{"formula": "bare monoclinic HfO2(001)", "case": "surface Hf atom (bonded to 6 O; 0.9 Å below the adsorbate-free surface's top heavy atom) beside intact adsorbed trisilylamine, coverage 0.95 per nm²", "xc": "r2SCAN ΔSCF on r2SCAN+rVV10 geometries", "remark": "its lab check passed, but had no case like this; the surface is metastable, as it has a lower form; at best metastable, as a reacted form is lower; a bond of the surface opens; less sure for a transition metal in a compound", "Hf 4f7/2 chemical shift referenced to the substrate's own Hf 4f7/2 line [eV]": 0.10, "Hf 4f7/2 BE shift from the substrate line (initial-state part only) [eV]": -0.04, "Hf 4f7/2 final-state shift vs. the substrate line [eV]": 0.14}